Simulation summary

At the OFR2 level, Ag2Ba2S2Se (C2/m, #12) shows a calculated band gap Eg of 1.17 eV. According to GW (G₀W₀@r2SCAN), CaWSe4 (I41/a) has a calculated band gap Eg of 1.33 eV. According to HSE06@PBE, a sheet of tin(IV) sulfide (SnS2) has a calculated band gap Eg of 2.44 eV. At the HSE06 level, In2Pt3CuCe4 (Amm2, #38) shows a calculated band gap Eg of 0.00 eV.